We ran r2SCAN+rVV10 on an isolated slab with 6 metal-atom layers built from bulk P42/nmc ZrO<sub>2</sub> in the (001) orientation (both surfaces with 1 × (2 F in place of one O) per 26 Å² cell each, indexed to a 3.6 Å × 3.6 Å × 5.2 Å cell) (remark: not checked against measurements; the film left that phase as it relaxed, and what it became depends on the search) and found that its excess stress per face along the cell's 5.08 Å edge (positive if tensile) is -5.40 N/m, its excess stress per face perpendicular to the cell's 5.08 Å edge (positive if tensile) is -4.72 N/m and its magnitude of the shear excess stress per face along the cell's 5.08 Å edge is 1.18 N/m.